β-Si3N4 (P63/m), P on Si's site next to a vacancy of N, on the N site with 3 Si neighbours at a mean 1.74 Å, net spin 0 μB at charge 0 and 1 μB at charge -1 by DFT-HSE06 (remark: one charge is never the lowest (negative U)) -> trap level E_t − E_v (0/1-) 4.28 eV, trap depth E_c − E_t (0/1-) 1.49 eV
diamond cubic silicon (Fd-3m, cubic), complex formed by carbon on a lattice site and antimony on a lattice site, M_tot = 1 μ_B at q = 0, M_tot = 0 μ_B at q = -1 by HISS (remark: this method missed its lab check) -> trap level E_t − E_v (0/1-) 1.38 eV, trap depth E_c − E_t (0/1-) 0.04 eV